First-principles data

HSE06 on r²SCAN geometries predicts that an O atom (neighbours In at 2.05 Å (which has 5 O), In at 2.05 Å (4 O), In at 2.19 Å (6 O); 3.08 Å from the defect) at an O vacancy holding one H (charge 0; as H on metal; the missing O was bonded to 2 In and 1 Zn; nearest metals In at 1.9 Å, In at 2.3 Å, Zn at 2.4 Å, In at 3.2 Å and Zn at 3.3 Å) in amorphous InGaZnO4 of low density (5.53 g/cm³) (remark: a learned potential made the glass; this form is never the stable one in HSE06) has a s-channel spin population in the atom's projector augmented-wave sphere of 0.005 electrons and a p-orbital spin population in the atom's PAW sphere of 0.082 electrons.